DFT results

| compound | symmetry | system | theory | remark | result |
|---|---|---|---|---|---|
| tetragonal FeBa<sub>3</sub>SbO<sub>7</sub> | I4mm, #107 | - | the filling of voids (a learned potential's choice of filling) | - | inserted Li per f.u. 1 |
| LaNi2In | Pmma | - | DFT-r2SCAN | - | compression modulus 82 GPa |
| HoPd2Al3 | P6/mmm | (10-10) surface, slab: large | DFT-r2SCAN | - | ΔE_CO* (r2SCAN) -1.95 eV |
| tetragonal Nb<sub>7</sub>RuSi<sub>8</sub>O<sub>32</sub> | I-42m, #121 | - | DFT-r2SCAN | the magnetic order is undecided | magnetic moment 0.02 μ_B/atom |